DFT results

hydroxylated α-cristobalite SiO2(101) (single silanols, 4.9 OH/nm²), band of the bend of OH bonded to two Hf (mixed with the motion of the slab's own bonds; the higher in wavenumber of 2 such; one mode per cell) at the reacting site after the step Hf-O-H* + Hf(NMe2)4 → Hf-O-Hf(NMe2)3* + HNMe2 (earlier: HfCl4 binds at O-H and loses Cl as HCl, then H2O replaces the grafted group's Cl with OH, releasing HCl (three times)), 1.6 nm² supercell by r2SCAN+rVV10 (remark: the product may have lower forms; less sure, as it couples to atoms that were held) => share of the named motion in the band 28 %